Calculated properties

Within PBE0-D3(BJ)//ωB97X-D3(BJ), the gas-phase dissociative electron attachment e⁻ + AlMe2(NEt2) → AlMe(NEt2)⁻ + CH3 (remark: not checked against measurements) is found to have a thermochemical reaction threshold ΔE(0 K) of 2.50 eV.

C2 dissociation (C2* → 2 C*) on the mixed Al/Ni termination of NiAl(110) was studied in harmonic transition-state theory on r2SCAN+rVV10//rev-vdW-DF2 (remark: the same calculation in rev-vdW-DF2 missed its lab check on barriers; a much lower path may exist), where its log10 kf(200 °C) in s⁻¹ equals -8.0, its log10 kf(300 °C) in s⁻¹ equals -4.3, its log10 kf(400 °C) in s⁻¹ equals -1.7 and its log10 of the reverse rate constant in s⁻¹ at 300 °C, per site at unit coverages equals -2.5.

a-InGaZnO4 containing one V_O (168-atom sample no. 5) was studied in HSE06 (remark: a learned potential made the glass; not checked against measurements; the RPA puts such levels lower in energy; corrected for the glass's own relaxation), where its defect level +2/0 below EC (positive = below the CBM), with each charge state at its minimum-energy site equals -0.17 eV.

Within r2SCAN+rVV10, the reaction PH3(g) → PH2* + H* (dissociative adsorption) at the two atoms of one dimer (bare Si and bare Si) on clean Si0.5Ge0.5(001)-2×1, strained to the lattice of Si (−2.0%) (2.36 nm² cell) (remark: this method missed its lab check on barriers; one random arrangement of the alloy) is found to have an activation barrier from the adsorbed state of 0.88 eV, an ETS relative to separated reactants of -0.50 eV and a ΔE‡_rev of 1.80 eV.

Within RPBE+D4, Mo self-diffusion in bulk Mo (remark: the same calculation in r2SCAN missed its lab check; its dispersion energy is unsure) is found to have an activation enthalpy of diffusion, including any defect formation enthalpy of 4.55 eV.

Within HSE06, near-interfacial oxygen vacancy in the Si2N2O/Si(001) system (1.8 Å into the amorphous Si2N2O from interface 2, at a site bonded to 2 Si, Fermi level at the VBM of Si, against O2 molecules) (remark: one site in one model; not checked against measurements) is found to have a formation energy (q = +2) of 4.95 eV and a formation energy (q = 0) of 5.55 eV.

a Ga dangling bond back-bonded to three N atoms near the interface of SiO2 on the polar faces of Al0.25Ga0.75N (0.6 Å into the Al0.25Ga0.75N from interface 1, the metal face, (0001), of Al0.25Ga0.75N against SiO2, total charge +1, reaction: Ga-H + H on an anion → bare Ga + H2) was studied in HISS + transition-state theory with a kT/h prefactor (remark: one path at one site in one model; the reactants have a lower arrangement; not checked against measurements), where its log10 of the forward rate constant (s⁻¹) from the ZPE-corrected barrier at 125 °C equals 8.4 and its log10 of the forward rate constant (s⁻¹) from the ZPE-corrected barrier at 400 °C equals 10.5.

B on Si's site in ZrSi2 (Cmcm) (the 4c Si site whose nearest neighbor is Si at 2.60 Å) was studied in r2SCAN, where its ΔV_rel, 216-site supercell equals -7.1 Å³, its d_min(defect–Si) equals 2.45 Å and its Bader charge of the B defect atom equals -0.87 e.